[r2SCAN] Ce6CO5 in No. 12: states at the Fermi level per eV per atom of its element (Ce 5d) = 0.43, states at the Fermi level per eV per atom of its element (Ce 4f) = 1.28, states at the Fermi level per eV per atom of its element (C 2p) = 0.055, states at the Fermi level per eV per atom of its element (O 2p) = 0.021
[r2SCAN] Pd2CeGe2 in No. 139: density = 8.69 g/cm³
[r2SCAN+rVV10] Y6Sb3AsS2 in No. 12: plasma frequency = 3.84 eV, rms Fermi velocity = 7.10 ×10⁵ m/s, resistivity times mean free path = 23.9 ×10⁻¹⁶ Ω m², lowest plasma frequency = 3.68 eV, highest plasma frequency = 3.92 eV, resistivity times mean free path along best axis = 22.9 ×10⁻¹⁶ Ω m²
[r2SCAN] Ga12PdSc4 in No. 229: states at the Fermi level = 0.21 per eV per atom
[r2SCAN+U] NiPbRb2F6 in No. 225: electrons per atom (filled shells, Rb 4p) = 6.0, band centre from the valence band top (filled shells, Rb 4p) = -9.33 eV, electrons per atom (filled shells, Pb 6s) = 1.9, band centre from the valence band top (filled shells, Pb 6s) = -4.97 eV, electrons per atom (filled shells, Pb 6p) = 0.7, band centre from the valence band top (filled shells, Pb 6p) = -4.24 eV
[r2SCAN] Pd9ZrHf2 in No. 123: absorption of a small sphere in water (400 to 700 nm) = 6.1 μm²/μm³, absorption of a small sphere in water (700 to 1350 nm) = 1.5 μm²/μm³
[r2SCAN] La2NiAu3 in Pmm2: permittivity at 633 nm (ε1) = -3.5, permittivity at 633 nm (ε2) = 13
[HSE06] KWF6 in P-1: calculated band gap = 2.0 eV
[r2SCAN+rVV10] NaFr2I in No. 123: interband ε2 (0.5 eV) = 28, interband ε2 (0.75 eV) = 9.1, interband ε2 (1 eV) = 3.1, interband ε2 (1.25 eV) = 2.7, interband ε2 (1.5 eV) = 5.6, interband ε2 (2 eV) = 1.9
[r2SCAN] Mg7Y4Si6 in No. 12: mean Bader charge (Y) = 1.59 e, mean Bader charge (Mg) = 1.51 e, mean Bader charge (Si) = -2.82 e
[r2SCAN] Ca2Au7Sn in P-4m2: mean Bader charge (Ca) = 1.50 e, mean Bader charge (Au) = -0.53 e, mean Bader charge (Sn) = 0.69 e
[r2SCAN] Mg8In2Bi in C2/m: mean Bader basin volume (Mg) = 12.8 Å³, mean Bader basin volume (In) = 49.2 Å³, mean Bader basin volume (Bi) = 54.6 Å³
[r2SCAN shifted to the HSE06 gap] PIO4 in No. 15: onset of direct absorption at 1 per μm = 4.31 eV, calculated onset above band gap = 0.28 eV, onset of direct absorption at 10 per μm = 5.08 eV, direct absorption at 589 nm = 0.00 per μm, efficiency of an ideal solar cell 0.5 μm thick by direct absorption = 0.0 %
[r2SCAN+rVV10] Sr2Sb2S5 in P21/c: elastic constant (C11) = 60.2 GPa, elastic constant (C12) = 14.0 GPa, elastic constant (C13) = 17.8 GPa, elastic constant (C22) = 71.6 GPa, elastic constant (C23) = 14.4 GPa, elastic constant (C33) = 57.6 GPa
[r2SCAN+rVV10] YLa2As3 in No. 164: interband onset = 0.42 eV, sunlight absorbed by an opaque piece = 64 %, daylight through a 10 nm film = 44 %, width of hyperbolic range = 0.00 eV, mean interband ε2 from 800 to 2500 nm = 9.0
[r2SCAN] Pt3Y5 in No. 193: states at the Fermi level = 0.90 per eV per atom